Calculated properties

We ran DFT-HSE06 on AcTaO4 [P21/c] and found that its theoretical band gap is 5.8 eV.

When a neutral O vacancy in ZrTeO5 [C2/c] (O-rich) is calculated with DFT-r2SCAN, the defect formation energy is 2.3 eV.

When tetragonal Fe4Pt3Ga [I4/mmm] is calculated with DFT-r2SCAN, the largest atomic moment is 3.14 μB, the magnetisation is 1.36 T, the size of the spin polarisation at Fermi level is 61 % and the lead of parallel spins over the best other order is 67 meV per magnetic atom.

We ran DFT-r2SCAN on tetragonal AgCuIn2Se4 [I-4] and found that its volume is 26 Å³/atom.